Calculations on ordered Ge₄CdSe₀.₅S₂.₅Te₂ (space group Cm, monoclinic) with r2SCAN meta-GGA yield an E_f of -0.2 eV/atom.
Calculations on Be12V (space group I4/mmm) with DFT-LDA (remark: doubtful: it includes the strain energy of another functional's geometry) yield an E_f of -0.1 eV/atom.
Calculations on CoRu₃Cu₄ (space group P4mm, tetragonal) with r2SCAN meta-GGA yield an E_f of 0.2 eV/atom.
With r2SCAN meta-GGA, we obtain for ordered Sn₀.₁₂₅Si₀.₈₇₅ (space group R3̄m, rhombohedral) an E_f of 0.1 eV/atom.
With rev-vdW-DF2, we obtain for WInOBr₄ (space group C2/m, monoclinic) an E_f of -1.1 eV/atom.
With HSE06 hybrid DFT, we obtain for SrMoO4 (space group I41/amd) an E_f of -2.6 eV/atom. Experimentally, SrMoO4 (I41/a) has a formation enthalpy of -371.3 kcal/mol (298 K).
With HSE06 hybrid DFT, we obtain for ScPdGa (space group P6̄m2, hexagonal) (remark: doubtful: it includes the strain energy of another functional's geometry) an E_f of -0.9 eV/atom.
Calculations on Ca₄Se₃ (space group R3̄m, rhombohedral) with PET-OMat-S (machine-learned potential) yield an E_f of -1.7 eV/atom.
Calculations on Ag₂BiPO₆ (space group C2/m, monoclinic) with MS2 (remark: doubtful: it includes the strain energy of another functional's geometry) yield an E_f of -1.1 eV/atom.
With HSE06 hybrid DFT, we obtain for Zr3TaGe2 (space group P-3m1) (remark: doubtful: it includes the strain energy of another functional's geometry) an E_f of -0.5 eV/atom.
Calculations on Hg₆S₄SeTe (space group Cm, monoclinic) with PET-OMat-S (machine-learned potential) yield an E_f of -0.1 eV/atom.
Calculations on Sc₂NaAgTe₄ (space group Ima2, orthorhombic) with WC (remark: doubtful: it includes the strain energy of another functional's geometry) yield an E_f of -0.9 eV/atom.
Calculations on PbTiGeO₅ (space group C2/c, monoclinic) with MS2 (remark: doubtful: it includes the strain energy of another functional's geometry) yield an E_f of -2.2 eV/atom.
With DFT (PBEsol), we obtain for Hg4PbSe2Te3 (space group R3m) an E_f of -0.2 eV/atom.
With WC, we obtain for Rb₂Se₅ (space group C2/m, monoclinic) an E_f of -0.7 eV/atom.
Calculations on SrMg₂O₃ (space group Immm, orthorhombic) with TM (remark: doubtful: it includes the strain energy of another functional's geometry) yield an E_f of -2.8 eV/atom.
With r²SCAN+D3(BJ), we obtain for InSnS (space group R-3m) an E_f of -0.4 eV/atom.
Calculations on NbPt₂ (space group Fd3̄m, cubic) with rSCAN (remark: doubtful: it includes the strain energy of another functional's geometry) yield an E_f of -0.3 eV/atom.
With DFT-LDA, we obtain for Ta₂Ag₂C (space group R3̄m, rhombohedral) (remark: doubtful: it includes the strain energy of another functional's geometry) an E_f of -0.2 eV/atom.
Calculations on Cs2YScO4 (space group P-3m1) with DFT-LDA (remark: doubtful: it includes the strain energy of another functional's geometry) yield an E_f of -2.9 eV/atom.
With DFT (PBEsol), we obtain for Rh₂Co₃PtAl₂ (space group Pmmm, orthorhombic) an E_f of -0.4 eV/atom.
With PET-OMat-S (machine-learned potential), we obtain for Ag₂Cu₃ (space group R3̄m, rhombohedral) an E_f of 0.1 eV/atom.
With r²SCAN+D3(BJ), we obtain for P₈S₉ (space group R3̄m, rhombohedral) an E_f of 0.0 eV/atom.
Calculations on Ba₂CN₂H₂ (space group P3̄m1, trigonal) with HSE06 hybrid DFT yield an E_f of -0.7 eV/atom.
With HSE06 hybrid DFT, we obtain for TiCo₃ (space group Fm3̄m, cubic) (remark: doubtful: it includes the strain energy of another functional's geometry) an E_f of -0.3 eV/atom.
With LAK, we obtain for IrPd2NiSi4 (space group Pm) (remark: doubtful: it includes the strain energy of another functional's geometry) an E_f of -0.4 eV/atom.
Calculations on Au₄Cu₃In (space group I4/mmm, tetragonal) with DFT (PBEsol) yield an E_f of -0.1 eV/atom.
Calculations on MnPtCoGe (space group F4̄3m, cubic) with RPA@PBEsol (remark: doubtful: it includes the strain energy of another functional's geometry) yield an E_f of -0.3 eV/atom.
With rSCAN, we obtain for SrPd₂CdAl (space group I4̄m2, tetragonal) an E_f of -0.6 eV/atom.
Calculations on CaSiN2 (space group I-42d) with MACE-MPA-0 (machine-learned potential) yield an E_f of -1.3 eV/atom.
With HSE06 hybrid DFT, we obtain for La2Hf2O7 (space group P21) (remark: doubtful: it includes the strain energy of another functional's geometry) an E_f of -3.6 eV/atom.
Calculations on VCrB₄ (space group Pmma, orthorhombic) with r2SCAN meta-GGA yield an E_f of -0.6 eV/atom.